1. MnC3S (C2/m): r²SCAN formation energy from the elements -0.39 eV per atom
2. Mo3 O6 V1 (#7): r²SCAN+U total magnetic moment per atom 0.10 μB per atom